## ferroelectric orthorhombic HfO2, silver replacing hafnium (Ag_Hf), under the most favorable growth conditions for the defect
r2SCAN with HSE06 band edges results
formation energy ΔEf with the Fermi level at the center of the bandgap: 1.18 eV

## monoclinic Ba2BiSbO6, tungsten replacing antimony (W_Sb), under the most favorable growth conditions for the defect
r2SCAN with HSE06 band edges results
remark: further charges may be stable
formation energy ΔEf with the Fermi level at the center of the bandgap: 0.38 eV